| Compound | Symmetry | Case | Theory | Remark | Result |
|---|---|---|---|---|---|
| Zn₃S₂Se | Cm | Sb atom occupying a S lattice site (site 1 of 4), 25% Sb | r²SCAN | - | unit-cell parameter a 14.81 Å; cell length b 3.796 Å; unit-cell edge length c 9.656 Å; mean distance between the dopant and its 4 nearest neighbours 2.606 Å; relative change in volume per atom 5.927 % |
| VTaC₂ | P4/mmm | - | SevenNet-l3i5 (machine-learned potential) | - | modulus of rigidity (Hill average) 152.2 GPa; Young's modulus (Voigt–Reuss–Hill average) 393.8 GPa; second-order elastic constant C11 510.7 GPa; second-order elastic constant C12 256.8 GPa; second-order elastic constant C13 161.3 GPa; second-order elastic constant C33 691.0 GPa |
| PtSSe | P-3m1 | - | PBE+D3(BJ) | doubtful | density of states N(E) averaged over approximately EF ± 0.2 eV 0.155 states/eV per atom |
| 2H-WSSe | - | 2D sheet, 1 layer | rev-vdW-DF2 | doubtful | ionization energy 5.98 eV |
| Mo₂Fe | Fmmm | (001) facet, 19.3 Å film | vdW-DF2 | - | calculated Eg 0.00 eV |
| ordered HgTe₀.₇₅Se₀.₂₅ | P4̄3m | - | GGA-PBE | - | formation energy -0.17 eV/atom |
| SnGe | F-43m | - | r²SCAN | - | volume per atom 28.8 Å3/atom |
| MnNiAs₂O₆ | R3m | - | GGA-PBEsol | doubtful | hole eff. mass (directional harmonic avg.) 0.609 m_e |
| TiSnSe₄ | P3̄m1 | neutral Sn antisite on the Ti site, 24-atom cell, from the pure elements | DFT-LDA | - | formation energy E_f 2.79 eV |
| Hf₃Co₂Ge₃ | Cmcm | (001) facet, 6.6 Å film | r²SCAN | - | calculated Eg 0.00 eV |
| beta-Si₃N₄ | - | neutral Si monovacancy, 28-atom cell | GGA-PBEsol | - | average outward relaxation of the first-neighbor shell around the defect 0.108 Å; largest displacement magnitude among host-lattice atoms 0.161 Å |
| Zn₃SeTe₂ | P3m1 | neutral Se antisite on the Te site (site 2 of 4), 36-atom cell | GGA-PBEsol | - | calculated largest gap near EF 0.513 eV; calculated E_gap (HOMO-LUMO) 0.513 eV |